the gas-phase reaction Cu(hfac)2(C2H4) → Cu(hfac)2 + C2H4, hfac: hexafluoroacetylacetonato | ωB97M-V//PBE0-D3(BJ) (remark: this method missed its lab check; a ligand is only loosely held) | bond strength as the dissociation enthalpy at T = 298 K: 28.5 kJ mol⁻¹ | Gibbs free energy of reaction at 298 K and 1 bar: -9 kJ mol⁻¹ | Gibbs free energy of reaction at 500 K and 1 bar: -36 kJ mol⁻¹ | Gibbs free energy of reaction at 700 K and 1 bar: -64 kJ mol⁻¹
gas-phase reaction BiH2(iPr) → BiH2 + iPr | CCSD(T)//PBE0-D3(BJ) (remark: not checked against measurements) | bond strength as the dissociation enthalpy at T = 298 K: 186.2 kJ mol⁻¹
gas-phase reaction SnCl3(OEt) → SnCl2(OEt) + Cl | PBE0-D3(BJ) | bond strength as the dissociation enthalpy at T = 298 K: 344.3 kJ mol⁻¹ | reaction entropy at a temperature of 298 K and a pressure of 1 bar: 140 J/(mol K)
gas-phase reaction GePhCl3 → GeCl3 + Ph | ωB97M(2)//PBE0-D3(BJ) (remark: not checked against measurements) | bond strength as the dissociation enthalpy at T = 298 K: 377.2 kJ mol⁻¹
the gas-phase reaction GeH4 → GeH3 + H | ωB97M-V//PBE0-D3(BJ) | bond strength as the dissociation enthalpy at T = 298 K: 350.8 kJ mol⁻¹ | Gibbs free energy of reaction at 298 K and 1 bar: 313 kJ mol⁻¹ | Gibbs free energy of reaction at 500 K and 1 bar: 286 kJ mol⁻¹ | Gibbs free energy of reaction at 700 K and 1 bar: 259 kJ mol⁻¹
gas-phase reaction Ge(nBu)Cl3 → GeCl3 + nBu | CCSD(T)//PBE0-D3(BJ) | bond strength as the dissociation enthalpy at T = 298 K: 332.8 kJ mol⁻¹
gas-phase reaction Sn(guan)2 → Sn(guan) + guan, guan: N,N'-diisopropyl-2-dimethylamidoguanidinato | ωB97M(2)//PBE0-D3(BJ) (remark: not checked against measurements) | bond strength as the dissociation enthalpy at T = 298 K: 305.9 kJ mol⁻¹
the gas-phase reaction Pt(EtCp)2 → Pt(EtCp) + EtCp | CCSD(T)//PBE0-D3(BJ) (remark: not checked against measurements) | bond strength as the dissociation enthalpy at T = 298 K: 342.1 kJ mol⁻¹